DFT results

Task: estimate the HSE06 result for the oxygen vacancy complexed with fluorine in the vicinity of the interface of amorphous Al2O3 with bixbyite-type In2O3(001) (d_int = 5.2 Å (in a-Al2O3, from interface #1)) (remark: one site in one model; the defect moves or rebonds away from this site; includes a wider rearrangement of the stack; not checked against measurements).
Answer: binding energy (positive if bound) relative to interstitial F 5.2 Å into the amorphous Al2O3 (Fermi level at the CBM of bixbyite In2O3) 3.69 eV